DFT-LDA gives a neutral vacant P site (site 1 of 6) in Ga₃InB₂P₆ [P3m1] (36-atom cell) a net spin magnetisation per cell of 0.999 Bohr magnetons and a maximum spin magnetic moment on a single atom of 0.202 Bohr magnetons.
GGA-PBE predicts that NaLiTaNbO6 [R3] has a V/N of 11.8 Å³/atom.
WC gives AlMn₃Ni₄ [Im3̄m] (remark: doubtful: it includes the strain energy of another functional's geometry) a ΔE_mix vs. Pm3̄m NiAl and Pm3̄m NiMn of -3.558 meV atom⁻¹.
PET-MAD-S 1.6+D3(BJ) (machine-learned potential) predicts that HfI₄ [P2/c] has an enthalpy of formation of -1.34 eV/atom. When HfI4 (C2/c) is measured, the formation enthalpy is -493.7 kJ/mol (298.15 K).